Y₃Pd₂In₂ in Cmmm, No. 65 was studied in DFT-r2SCAN, where its Pd-site V_zz equals -13.9 ×10²¹ V/m², its asymmetry parameter η of the Pd EFG tensor equals 0.76, its magnitude of e²qQ/h at the Pd site equals 223 MHz, its highest zero-field quadrupole resonance frequency of the Pd nuclei equals 61.2 MHz, its In-site V_zz equals -7.14 ×10²¹ V/m² and its asymmetry parameter η of the In EFG tensor equals 0.40.
Within DFT-r2SCAN, Ba₃Ag₄Zn₄ in Immm, No. 71 is found to have a cell volume per atom of 26.5 Å^3/atom.
Within DFT-r2SCAN, TaNb₃Mo₄ in Pmmm, No. 47 is found to have an unscreened Drude plasma frequency ħω_p of 7.98 eV, a lowest principal unscreened plasma frequency of 7.59 eV, a lowest volume plasmon energy E_p of 11.02 eV, a −ε_1/ε_2 at 633 nm of 0.19, a solar absorptivity of the opaque material of 32 % and a visible light transmittance of a 10 nm film of 22 %.
Within r2SCAN+rVV10, NaAg₃Cl₄ in I4̄2m, No. 121 is found to have an electron density-of-states effective mass of 0.33 m₀, a 300 K effective density of conduction-band states N_C of 4.7e+18 cm^-3, an E_CB2 − E_CB1 of 1.80 eV, an effective mass (holes) of 1.7 m₀, a density-of-states mass m_d* for holes of 1.6 m₀ and an effective valence band density of states (300 K) of 5.2e+19 cm^-3.
Hf₃Mn in Immm, No. 71 was studied in DFT-r2SCAN, where its imaginary part of the interband dielectric function at 3 eV equals 20 and its imaginary part of the interband dielectric function at 5 eV equals 10.
Within DFT-HSE06, Ba3YMo2O9 in C2/m is found to have a calculated energy gap of 1.24 eV.
Within DFT-HSE06, SrYbF₅ in C2/c, No. 15 is found to have a calculated E_g (direct) of 6.58 eV.
Within DFT-r2SCAN, YAg₂Zn₅ in Immm, No. 71 is found to have an unscreened Drude plasma frequency ħω_p of 5.74 eV, a lowest principal unscreened plasma frequency of 4.73 eV, a lowest volume plasmon energy E_p of 11.32 eV, a −ε_1/ε_2 at 633 nm of 0.85, a solar absorptivity of the opaque material of 28 % and a visible light transmittance of a 10 nm film of 29 %.
CsNiUSe₃ in Cmcm, No. 63 was studied in r2SCAN+rVV10, where its cell volume per atom equals 28.2 Å^3/atom.
RbSH·H₂O in Cmc2₁, No. 36 was studied in r2SCAN+rVV10, where its E(VB) − E(VB−1) equals 0.15 eV.
Within DFT-r2SCAN, Ho₄RhCd in F4̄3m, No. 216 is found to have a reflectance dip wavelength of 690 nm and a dip reflectance of 49 %.
LiCd₂GaS₄ in I4̄2m, No. 121 was studied in DFT-r2SCAN, where its formation energy from the elements equals -1.00 eV atom⁻¹.
Ca2Al2SnSi6O18(OH)2·2H2O in P21/c was studied in DFT-r2SCAN, where its cell volume per atom equals 11.5 Å^3/atom.
Within DFT-r2SCAN, CsK₂F₃ in P3̄m1, No. 164 is found to have a shortest K–F distance of 2.70 Å and a shortest Cs–F distance of 2.94 Å.
Within r2SCAN+U+rVV10, ZnMnCl₆ in P3̄1m, No. 162 is found to have an electron mass m* in the basal (ab) plane of 13 m₀ and an electron m* (∥ c) of 43 m₀.
Li₂(UO₂)₃(P₂O₇)₂ in P1̄, No. 2 was studied in DFT-r2SCAN, where its bulk modulus B equals 48 GPa.